Simulation summary

[MACE-MPA-0 (machine-learned potential)] CdInAlO4 in Imma: heat of formation = -2.06 eV per atom
[DFT-PBEsol] ordered ZnSe0.5Te0.5(100) slab in Pmn2_1, no. 31, thickness t = 4.1 Å: mean distance to the closest neighbouring atom = 2.419 Å, separation of the film's two opposite outermost atomic planes = 2.727 Å, shortest nearest-neighbor distance = 2.368 Å
[WC] orthorhombic tridymite (SiO2) in C2221, (110) surface, 13.2 Å film (remark: doubtful: it includes the strain energy of another functional's geometry): surface energy = 1.79 J m⁻² [experiment: SiO2 (phase not stated): mean surface energy = 0.307 J/m² (silica)]
[DFT-HSE06] In2 N5 Sc2 Y1 in R3m, no. 160: calculated widest DOS gap near the Fermi level E_F = 1.770 eV, calculated HOMO-LUMO gap = 1.770 eV